First-principles data

[rev-vdW-DF2] Ge_Si in ScSi(010) (Sc-terminated, site depth 2.1 Å), c shortest, b longest axis (c < a < b) (remark: this method missed its lab check on pure metals; run without spin, though it may be magnetic): Ge-for-Si substitution energy vs. solid germanium and silicon = 0.01 eV
[PW6B95-D3(BJ)//ωB97X-D3(BJ)] MoO2F2 + TiCl4 → MoO2ClF + TiCl3F (gas-phase ligand exchange) (remark: not checked against measurements): heat of reaction ΔH at 298 K = -23.4 kJ mol⁻¹
[r2SCAN + one-dimensional multiphonon theory with HSE06 coupling] wurtzite BeO [P63mc], interstitial H, net spin 0 μB at charge +1 and 1 μB at charge 0, in a metastable form at charge 0 (remark: one charge is never the lowest (negative U); from an extrapolated curve; near or past the s-wave limit, so it only shows fast capture; such values missed their lab check badly, and real capture can be far faster): σn (direct multiphonon, 300 K, q = +1) = 5.8e-13 cm²
[HSE] ZB indium phosphide, C on the P site adjacent to O on the P site, ground-state configuration in each charge state: hydrostatic strain-induced shift in formation energy for charge state q = 0 at ΔV/V = -1.5% = -224 meV, hydrostatic strain-induced shift in formation energy for charge state q = 0 at ΔV/V = +1.5% = 210 meV, E_f(ε) − E_f(0) for charge state q = 0, biaxial strain ε = -2% in the (001) plane, most favorable orientation = -308 meV, E_f(ε) − E_f(0) for charge state q = 0, biaxial strain ε = +2% in the (001) plane, most favorable orientation = 212 meV, formation enthalpy change of the defect in charge state 0 with uniaxial loading along [110] to -1% strain, preferred orientation = -98 meV, formation enthalpy change of the defect in charge state 0 with uniaxial loading along [110] to +1% strain, preferred orientation = 17 meV
[r2SCAN on HSE06 geometries] monoclinic hafnium oxide [P21/c], Si on the Hf site adjacent to a N interstitial, charge +2, spin 1/2, about C1 symmetry, nucleus: O with 3 Hf at 2.05 to 2.13 Å, 2.51 Å from the atom with the most spin (remark: the sign means little, as η is near 1): ¹⁷O NQCC = 0.52 MHz
[optB88-vdW//rev-vdW-DF2] overall reaction RhCl(CO)2 (g) + 2Al(CH3)3 (g) → RhAl (s) + Al(CH3)2Cl (g) + 2CO (g) + 4CH3 (g) (remark: this method missed its lab check, putting depositions too far uphill): reaction energy (electronic) = 4.26 eV, ΔrG at 200 °C, pi = 1 bar for every gas = 1.42 eV, ΔrG at 300 °C, pi = 1 bar for every gas = 0.92 eV, ΔrG at 400 °C, pi = 1 bar for every gas = 0.42 eV
[GGA-PBEsol] tetragonal (P42/nmc) ZrO2 co-doped with 6.25 at.% Zn and 6.25 at.% Mo (cation basis), stress-free, Zr28Zn2Mo2O64 SQS supercell, one configuration (remark: not checked against measurements; the tetragonal cell is distorted, and is tetragonal only on average): shortest axis of the pseudocubic unit cell = 5.069 angstrom, intermediate edge length of the pseudocubic cell = 5.091 angstrom, largest of the three pseudocubic cell lengths = 5.190 angstrom
[transition-state theory on rev-vdW-DF2 with r2SCAN+rVV10's prefactor] single S adatom on bare CoSi2(111), ending in a Si-Co-Si trilayer (remark: the same calculation in r2SCAN+rVV10 missed its lab check on barriers): k_hop per path along the easiest direction (T = 25 °C) = 1.7e+06 s⁻¹, k_hop per path along the easiest direction (T = 100 °C) = 3.2e+07 s⁻¹, k_hop per path along the easiest direction (T = 250 °C) = 8.9e+08 s⁻¹, k_hop per path along the easiest direction (T = 400 °C) = 5.6e+09 s⁻¹
[PBEsol (partly with r2SCAN force constants) + T-matrix and Boltzmann transport] argutite (germanium dioxide), W on the Ge site, q = +1, S = 1/2, no electron-phonon scattering, orientational average (remark: the same calculation in r2SCAN missed its lab check on dopants that give free carriers; the defect's scattering is probably a little low; leaves out scattering by the defect's spin or reorientation): defect concentration at which κ_latt(300 K) is 10% below its defect-free value = 2.9e+19 cm^-3, defect concentration at which κ_latt(300 K) is 50% below its defect-free value = 5.1e+20 cm^-3
[LAK ΔSCF on r2SCAN geometries] In2O3 in the amorphous phase, O atom (of a hydroxyl; neighbours In at 2.22 Å (which has 6 O), In at 2.24 Å (4 O), In at 2.46 Å (6 O); H at 1.004 Å; 1.0 Å from the defect) at interstitial H (charge -1; as a hydroxyl; nearest metals In at 2.5 Å, In at 2.6 Å, In at 2.7 Å, In at 2.8 Å and In at 2.9 Å) (remark: a learned potential made the glass; it may ionize in a larger cell; metals trap two of the electrons, and in HSE06 such forms are almost never as stable as charge +1; includes a lasting rearrangement of the glass; without the cell's charged background, about 0.2 eV higher per unit of positive charge): O 1s core-level shift (CLS) from the mean O binding energy in the pristine film = 1.58 eV
[r2SCAN+rVV10] Si(100)-(2×1), with one F on each dimer atom, etch step (*Si)2(*SiF)SiF + F(g) → (*Si)2SiF2 + *SiF• (F• breaking the Si-Si dimer bond; biaxially strained by +2%), 1.23 nm² cell (remark: not checked against measurements): energy of reaction, separated reactants to product = -4.12 eV
[RPBE on r2SCAN geometries] Ag interstitial in a-W2N, relaxed from the largest voids, site-averaged (remark: the same calculation in r2SCAN missed its lab check; a learned potential made the glass; other atoms move most in some hops; the glass settled further at some sites; an estimate, as the glass settled further at some sites; single hops understate the barrier to diffusion): saddle-point energy of the lowest-barrier hop relative to bulk Ag = 3.26 eV
[DD-PBE0 on HSE06 geometries] 3C-silicon carbide, Ni on the Si site, 3C polytype, charge 0, spin 1, about Cs symmetry, nucleus: Ni with 4 C at 1.95 to 1.96 Å, part of the defect and with the most spin (remark: transition-metal guests' couplings missed their lab check; the orbital term is left out, and may be large): ⁶¹Ni anisotropic hyperfine interaction constant b (A∥ = a + 2b) = 23.9 MHz
[r²SCAN] Ga2O3 in the amorphous phase, Ga atom (neighbours O at 1.86, 1.88, 1.89 and 1.92 Å; nearest metal Ga at 2.99 Å; 3.99 Å from the defect) at an O vacancy with one H 3.0 Å away (charge 0; as H on metal; the missing O was bonded to 3 Ga; the metals nearest to the vacant site are Ga at 1.2 Å, Ga at 1.8 Å, Ga at 2.5 Å, Ga at 3.1 Å and Ga at 3.2 Å) (remark: a learned potential made the glass; this form is never the stable one in HSE06): s contribution to the local spin moment in the PAW sphere = 0.002 electrons, p contribution to the atom's net spin in its projector augmented-wave (PAW) sphere = 0.002 electrons, d-orbital spin population in the atom's PAW sphere = 0.001 electrons
[r2SCAN ΔSCF on r2SCAN+rVV10 geometries] pristine (101) facet of anatase TiO2, surface Ti atom (bonded to 4 O, and to 2 F of the adsorbate; 0.8 Å below the adsorbate-free surface's top heavy atom) beside reacted NF3 (split into NO (with O from the slab, with no bond to the surface) and 3 × F (on Ti)), areal coverage of 0.86 per square nanometer (remark: its lab check passed, but had no case like this; its calibration, in a metal, may not carry over; other products may be lower; less sure for a transition metal in a compound): Ti 2p3/2 binding energy (referenced to the vacuum level of the adsorbate-free surface, calibrated to one measured line) = 463.85 eV
[HSE06 on r2SCAN geometries] amorphous indium gallium zinc oxide with an atomic ratio of In:Ga:Zn = 1:4:1, O atom (bonded to 2 Ga and 1 Zn; 2.54 Å from the defect) at interstitial H (charge -1; as H on metal; nearest metals Ga at 1.7 Å, Ga at 1.8 Å, Ga at 2.7 Å, Ga at 2.9 Å and Zn at 3.2 Å) (remark: such values missed their lab check; a learned potential made the glass; usually not the lowest form at this charge): oxygen-17 quadrupolar coupling C_Q = 5.55 MHz
[ωB97X-D3(BJ)] initial complex formed between MoH3Cl and H2 in the gas phase before protolytic cleavage to MoH4 and HCl, triplet electronic state: Mo–Cl distance (bond broken in the reaction) = 2.25 angstrom, bond order (Mayer) of the Mo–Cl bond broken on going from reactants to products = 1.02, internuclear distance R(H-H) of the bond that undergoes scission = 0.81 angstrom, Mayer BO for the H-H bond that undergoes cleavage = 0.67, r(Mo–H) for the bond made in the reaction = 1.93 angstrom, molybdenum-hydrogen bond order from Mayer analysis for the bond that the reaction forms = 0.28
[r2SCAN on r2SCAN+rVV10 geometries] bare MgO(100), N atom (bonded to 2 C and Si, and to Mg of the surface; one of 2 alike) of intact adsorbed SiH2(NEt2)2, coverage 0.57 per nm²: ground-state QTAIM charge of N = -1.51 e, N Bader charge (core-hole state, incl. hole charge) = -1.33 e, adsorbate Bader electron gain in the core-hole state (overstates charge transfer) = 0.14
[DD-PBE0 on HSE06 geometries] beta-silicon nitride, Ir interstitial, charge -2, spin 1/2, about C3h symmetry, nucleus: Si with 4 N at 1.71 to 1.74 Å, 3.98 Å from the atom with the most spin, mean of 6 alike (remark: this charge is never the stable one): Voronoi spin population of the atom = 0.002 electrons
[rev-vdW-DF2] elementary step SiCH3(ads) → CH3(ads) + Si(ads) on PF3-precovered (2.9 nm⁻²) δ-Ni2Si(100) with Ni termination, indexed in the b < a < c setting, cell cross-section 1.05 nm^2 (remark: not checked against measurements): reaction energy with each species adsorbed separately = 0.37 eV
[r²SCAN] cubic iridium (Ir) [Fm-3m], cleavage fracture along a (111) sheet of F_i defects, 3.91 F atoms/nm² (1 per 4 primitive surface cells), charge-neutral supercell, cleaved between atomic layers 2.22 Å apart, F on the relaxed cleavage surface (remark: r2SCAN probably overstates the clean faces' magnetism): E_vac − EF (of the face with F) = 6.86 eV
[transition-state theory on PBEsol with r2SCAN+rVV10's prefactor] isolated Mn_ad on Au(111) (biaxial tension, ε = 3%) (remark: not checked against measurements; the prefactor is assumed, and may be tenfold off): kex per path, adatom ↔ surface atom (T = 25 °C) = 670000 s⁻¹, kex per path, adatom ↔ surface atom (T = 100 °C) = 1.5e+07 s⁻¹, kex per path, adatom ↔ surface atom (T = 250 °C) = 4.9e+08 s⁻¹, kex per path, adatom ↔ surface atom (T = 400 °C) = 3.4e+09 s⁻¹
[r²SCAN] amorphous indium gallium zinc oxide with an atomic ratio of In:Ga:Zn = 4:1:1, O atom (bonded to 3 In and 1 Zn; 3.04 Å from the defect) at an O vacancy (charge +2; the missing O was bonded to 2 In and 1 Zn; nearest metals Zn at 1.9 Å, In at 1.9 Å, In at 2.3 Å, In at 3.1 Å and In at 3.2 Å) (remark: not checked against measurements; a learned potential made the glass; without the cell's charged background, about 0.2 eV higher per unit of positive charge; with the core hole its sign may differ): O 1s binding energy shift in the initial-state approximation, relative to the O mean in the pristine film = 0.76 eV, initial-state O 1s core-level shift (CLS) from the same atom's binding energy in the pristine structure = -0.17 eV
[r2SCAN ΔSCF on r2SCAN+rVV10 geometries] hydroxylated α-cristobalite SiO2(101) (single silanols, 4.9 OH/nm²), Al atom (bonded to 3 C, and to O of the surface) of intact adsorbed Al(tBu)3, areal coverage of 0.61 per square nanometer (remark: not checked against measurements): core-level Al 2p3/2 binding-energy shift (relative to Al bonded to 3 C in gaseous Al(tBu)3) = -1.07 eV, initial-state part of the Al 2p3/2 shift (relative to Al bonded to 3 C in gaseous Al(tBu)3) = -0.47 eV, final-state (screening) part of the Al 2p3/2 shift (relative to Al bonded to 3 C in gaseous Al(tBu)3) = -0.60 eV
[ωB97M-V/SMD//B3LYP-D4 with 12 explicit outer waters plus a DLPNO-CCSD(T) correction found without them] aqueous equilibrium [TeO(OH)5]⁻ + C4H6O6 ⇌ [Te(C4H3O6)(OH)4]⁻ + 2 H2O, ligand, in any protonation state: L-tartrate (remark: not checked against measurements, and ωB97M-V/SMD's mean absolute error on binding constants is 2.5 log units): logarithm of the equilibrium constant (log_10 K) at 25 °C = 5.4
[HSE] Al8SbAs7 [F-43m], Bi on Al's site, an ordered alloy, on the 16e site with 4 As neighbours at a mean 2.48 Å: emission FWHM at 300 K for electron capture in charge state +1 = 0.22 eV
[r2SCAN+rVV10] hydroxylated (-111) face of monoclinic-phase ZrO2 bearing 4.5 bridging OH groups per square nanometer, N atom (bonded to 3 F, and to Zr of the surface) of intact adsorbed NF3, areal coverage of 0.75 per square nanometer (remark: at best metastable, as a reacted form is lower): length of the shortest nitrogen–fluorine bond = 1.37 angstrom, d_max(N–F) = 1.38 angstrom, N–Zr(surf) bond length = 2.69 angstrom, Δz above the uppermost heavy atom of the adsorbate-free surface = 1.1 angstrom
[r²SCAN] tetragonal Nb4N3 [I4/mmm], Re_i diffusion: net atomic charge of Re from Bader analysis, lowest-energy state = -0.49 e, Re magnetic moment in the lowest-energy configuration = 0 μ_B, defect relaxation volume in the ground state = 18.4 Å3, minimum Re-N distance in the ground state = 2.30 angstrom, minimum Re-Nb distance in the ground state = 2.36 angstrom
[r²SCAN] zinc blende AlN with Be on 8.33% of the cation sites and Sn on 8.33% of the cation sites, stress-free, one quasi-random Al40Be4Sn4N48 cell (remark: the same calculation in HSE06 missed its lab check): calculated energy gap (counting any defect levels) = 3.15 eV
[ωB97M-V/C-PCM//B3LYP-D4] wet chemical oxidation of the Si-Ge bond in SiGe (cluster model Si(OH)2F-GeH3) by HO2⁻ in water, 3 extra explicit H2O, [etchant] = 1 M, multistep oxidation pathway (remark: this method missed its lab check; the change with temperature is unreliable; the vibrations don't confirm a saddle; ωB97M-V's barriers for Ge and SiGe are far above those from measured etch rates): log10 of the Eyring rate constant per bond (s⁻¹) at 80 °C and 1 M etchant = 7.7
[LDA] parallel bilayer of CdCl2 in AbC CaB stacking, bottom-up stacking notation, uppercase anions (remark: not checked against measurements): ΔE_stack vs. AbC AbC = 44.27 meV per unit cell, interlayer distance between facing atomic planes = 3.526 angstrom
[r²SCAN] amorphous oxide of Ga and Zn in the atomic ratio 5:1, O atom (neighbours Ga at 1.84 Å (which has 4 O), Ga at 1.88 Å (5 O), Ga at 1.93 Å (5 O)), melt-quench model no. 8, without defects (remark: not checked against measurements; a learned potential made the glass): O 1s binding energy shift in the initial-state approximation, relative to the O mean in the pristine film = -0.30 eV